Calculated properties

Q: What does r2SCAN give for calcium peroxide [Immm, No. 71]?
A: The calculated energy band gap is 2.57 eV.

Task: estimate the HSE06 result for the point defect V_{Cs}⁰ in CsRbLa2O4 [P-6m2, No. 187] (32-atom simulation cell).
Answer: calculated energy gap between occupied and unoccupied states 0.000 eV, net spin magnetization integrated over the cell 1 μ_B and largest single-site spin moment (m_max) 0.088 μ_B

Task: estimate the r2SCAN result for the point defect Pt_{W} in tetragonal tungsten trioxide [P4/ncc, No. 130] (1 of 8 replaced) (remark: doubtful: the cells may differ in a second way, such as a distortion that only some of them made, so their differences needn't come from the stated change).
Answer: lattice volume change on a per-atom basis -0.313 %

Task: estimate the SevenNet-0 (machine-learned potential) result for the point defect S_{O} (site 4 of 4) in Zn3Ta2O8 [C2/c, No. 15] (1 of 16 replaced).
Answer: energy of substitution 2.82 eV

Task: estimate the HSE06 result for Ba5Ag2Sn [Fmmm, No. 69].
Answer: N(E) within ~0.4 eV of EF 0.751 states/eV per atom

Q: What does HSE12s give for the (100) surface of LaPdGe2Si [I4mm, No. 107] (11.1 Å thick)?
A: The work function φ is 3.91 eV.

Q: What does HSE06 give for a neutral Ta interstitial in LuTaO4 [P21/c] (48-atom cell, from the pure elements)?
A: The formation energy E_f is 5.39 eV.

Q: What does HSE06 give for the point defect Hg_{Al} in SrGaAlS4 [P4/nbm, No. 125] (1 of 4 replaced) (remark: doubtful: it includes the strain energy of another functional's geometry)?
A: The energy of substitution is 5.02 eV.

Task: estimate the PBEsol result for Sc10In3Te3 [P-62m, No. 189].
Answer: N(E) within ~0.4 eV of EF 0.848 states/eV per atom

Task: estimate the HSE06+D3(BJ) result for Ti2S3Se [Pm] (remark: doubtful).
Answer: calculated energy band gap 0.28 eV

Task: estimate the r2SCAN+SOC result for V substituting for Hf (site 1 of 4) in TiHf4NbC6 [P3m1] (1 in 16).
Answer: energy of substitution 1.77 eV

Q: What does LDA give for the (100) surface of Mg2Ru2P [P4/mbm, No. 127] (6.0 Å thick) (remark: doubtful: it includes the strain energy of another functional's geometry)?
A: The surface energy γ is 2.10 J m⁻².